DFT results

Task: estimate the r2SCAN meta-GGA result for interstitial Fe in GaAl3P4 (space group P-43m) (an ordered alloy).
Answer: distance from the Fe atom to its nearest neighbour, P (charge +3) 2.34 Å, distance from the Fe atom to its nearest neighbour, P (charge +2) 2.35 Å and distance from the Fe atom to its nearest neighbour, Ga (charge 0) 2.44 Å